First-principles data

Calculations on a (110)-oriented surface of mercury beryllium telluride (Hg₃BeTe₄) (I-42m, no. 121) with r²SCAN+rVV10 yield a surface energy γ of 0.32 J m-2.
Calculations on a (311)-oriented surface of cadmium tin oxide (Cd₆SnO₈) (Fm-3m, no. 225) with r2SCAN (remark: may be polar) yield a surface energy γ of 1.18 J m-2.
With r2SCAN, we obtain for a (105)-oriented surface of Ag-Zn-Al compound Ag₅Zn₄Al (P4/mmm, no. 123) a surface energy γ of 0.95 J m-2.
Calculations on a (100)-oriented surface of gallium aluminum antimonide (Ga₇AlSb₈) (F-43m, no. 216) with r²SCAN+rVV10 yield a surface energy γ of 0.87 J m-2.